According to r²SCAN+rVV10//rev-vdW-DF2, the bond scission of adsorbed Al(CH₃)F that gives Al(CH₃)* and F* on ruthenium (0001) (remark: the same calculation in rev-vdW-DF2 missed its lab check) has an activation energy (E_a) relative to the adsorbed reactant state of 1.11 eV.

At the RPBE//rev-vdW-DF2 level, the reaction CH3C(O)2CC(CH2)O* → CH3C(O)O* + CH2C(C)O* on Mo(111) shows an activation energy (E_a) relative to the adsorbed reactant state of 0.38 eV.